Computed values

Crystal  Space group  System  Theory  Remark  Result
orthorhombic IrPSe  Pca21  -  r2SCAN  signs depend on the cell's orientation  piezoelectric stress coefficient (e15) 0.05 C/m²; piezoelectric stress coefficient (e24) -0.09 C/m²; piezoelectric stress coefficient (e31) 0.09 C/m²; piezoelectric stress coefficient (e32) -0.24 C/m²; piezoelectric stress coefficient (e33) 0.04 C/m²
trigonal Ba5Pt2O9  P321  evaluated at temperature T = 600 K  r2SCAN  -  cubic forces at classical thermal displacements percent of harmonic 24; four phonon percent of heat carrying phonons scattering 11; tunnelling percent of conductivity 42
triclinic LiSrAl3N4  P-1  conduction-band electrons  r2SCAN+SOC  -  Seebeck coefficient at 900 K (doping 1e+18 per cm³) -679 μV/K; Seebeck coefficient at 900 K (doping 1e+19 per cm³) -481 μV/K; Seebeck coefficient at 900 K (doping 1e+20 per cm³) -290 μV/K; Seebeck coefficient at 900 K (doping 1e+21 per cm³) -114 μV/K
tetragonal CrOF3  P41  -  r2SCAN+U and HSE06  -  electronic permittivity 2.81; ionic permittivity 3.46; refractive index 1.67; birefringence 0.021; reflectance below the gap 0.064; electronic polarisability 5.28 Å³ per formula unit
CaHf(SO4)3  R3c  -  r2SCAN  -  rms displacement along one axis at 298 K (Ca) 0.103 Å; rms displacement along one axis at 298 K (Hf) 0.076 Å; rms displacement along one axis at 298 K (S) 0.099 Å; rms displacement along one axis at 298 K (O) 0.161 Å
tetragonal CuMg2GaS4  I-42m  -  HSE06  -  electronic permittivity 4.85; refractive index 2.20; birefringence 0.068; reflectance below the gap 0.141; electronic polarisability 22.1 Å³ per formula unit
two-layer pseudowollastonite (CaSiO3)  -  -  r2SCAN  -  computed band gap 5.45 eV
orthorhombic NH4CsF2  Pnma  hole transport  HSE06+SOC  The holes are so heavy that they may hop rather than move in bands, which the calculation assumes  Seebeck coefficient at 300 K (doping 1e+18 per cm³) 742 μV/K; Seebeck coefficient at 300 K (doping 1e+19 per cm³) 543 μV/K; Seebeck coefficient at 300 K (doping 1e+20 per cm³) 345 μV/K; Seebeck coefficient at 300 K (doping 1e+21 per cm³) 148 μV/K
rhombohedral Sr3Ta2O8  R-3m  conduction-band electrons  r2SCAN+SOC  -  Seebeck coefficient at 900 K (doping 1e+18 per cm³) -533 μV/K; Seebeck coefficient at 900 K (doping 1e+19 per cm³) -336 μV/K; Seebeck coefficient at 900 K (doping 1e+20 per cm³) -154 μV/K
tetragonal Bi2O2Te  I4/mmm  O(1s) photoemission peak  HSE06  -  binding energy from the valence band top 528.75 eV
monoclinic ordered Hf0.5Ti0.5O2  P2/c  conduction-band electrons  HSE06+SOC  -  Seebeck coefficient at 900 K (doping 1e+18 per cm³) -833 μV/K; Seebeck coefficient at 900 K (doping 1e+19 per cm³) -635 μV/K; Seebeck coefficient at 900 K (doping 1e+20 per cm³) -437 μV/K; Seebeck coefficient at 900 K (doping 1e+21 per cm³) -240 μV/K
hexagonal Ca3(BO3)P  P63/mmc  -  r2SCAN  -  highest phonon frequency 1373 cm-1; highest longitudinal phonon frequency at gamma 1353 cm-1; mean phonon frequency 391 cm-1; Debye temperature of the mean phonon frequency 750 K; widest phonon gap 299 cm-1; zero point energy 72.7 meV/atom
rhombohedral Sc2(CN2)3  R-3c  -  r2SCAN  -  percent change of axes for 1 percent of volume (a) 0.50; percent change of axes for 1 percent of volume (c) 0.00
BaLaAuSeS2  Cmcm  -  r2SCAN and r2SCAN+rVV10  -  electronic permittivity 6.47; ionic permittivity 10.0; refractive index 2.54; birefringence 0.213; reflectance below the gap 0.190; electronic polarisability 24.9 Å³ per formula unit
monoclinic Sr2WO5  C2/c  conduction-band electrons  r2SCAN+SOC  -  highest power factor over relaxation time (with a coefficient of at least 100 microvolt per K, 300 K) 5.2 ×10¹⁰ W/(m K² s)
rhombohedral Ba3Bi2Te2S4  R-3m  -  HSE06+SOC  -  undoped carriers of each sign (300 K) 8.7e+15 per cm³; undoped carriers of each sign (600 K) 5.7e+17 per cm³; undoped carriers of each sign (900 K) 3.1e+18 per cm³
triclinic NiIn2Se4  P1  evaluated at temperature T = 600 K  r2SCAN+rVV10  -  cubic forces at classical thermal displacements percent of harmonic 30; four phonon percent of heat carrying phonons scattering 18; tunnelling percent of conductivity 12
rhombohedral ScIn3S6  R3  -  r2SCAN  signs depend on the cell's orientation  Pockels coefficient (r11) -0.98 pm/V; Pockels coefficient (r13) 0.60 pm/V; Pockels coefficient (r51) 0.57 pm/V; Pockels coefficient (r33) -0.41 pm/V; Pockels coefficient (r22) -0.06 pm/V; Pockels coefficient (r41) 0.05 pm/V
orthorhombic GaF3  Cmcm  -  r2SCAN  -  mean phonon frequency (Ga) 263 cm-1; mean phonon frequency (F) 330 cm-1
Na5H7Se4O18  P-1  holes  r2SCAN+SOC  The holes are so heavy that they may hop rather than move in bands, which the calculation assumes  Seebeck coefficient at 900 K (doping 1e+18 per cm³) 814 μV/K; Seebeck coefficient at 900 K (doping 1e+19 per cm³) 616 μV/K; Seebeck coefficient at 900 K (doping 1e+20 per cm³) 417 μV/K; Seebeck coefficient at 900 K (doping 1e+21 per cm³) 214 μV/K
ReB2-type OsB2  -  -  r2SCAN  -  superconducting temperature at other mu star (0.10) 6.6 K; superconducting temperature at other mu star (0.16) 3.3 K
La2TiO5  Pnma  electrons  HSE06+SOC  -  Seebeck coefficient at 600 K (doping 1e+18 per cm³) -722 μV/K; Seebeck coefficient at 600 K (doping 1e+19 per cm³) -524 μV/K; Seebeck coefficient at 600 K (doping 1e+20 per cm³) -326 μV/K; Seebeck coefficient at 600 K (doping 1e+21 per cm³) -136 μV/K
Nb3S5  P1  -  r2SCAN+SOC  The undoped crystal's own electrons and holes change the coefficient by 10 μV/K or more up to 10²⁰ per cm³ at 300 K, up to 10²⁰ at 600 K and up to 10²⁰ at 900 K, and the second set's often at heavier doping and lower temperature too. Those values hang on the overlap, and on giving electrons and holes the same relaxation time. r2SCAN can close a real gap. HSE06 gives these bands no gap  undoped Seebeck coefficient with scattering by density of states (300 K) 99 μV/K; undoped Seebeck coefficient with scattering by density of states (600 K) 85 μV/K; undoped Seebeck coefficient with scattering by density of states (900 K) 66 μV/K
K4Al3Si3O12Cl sodalite  -  -  r2SCAN  signs depend on the cell's orientation  Pockels coefficient (r41) 0.53 pm/V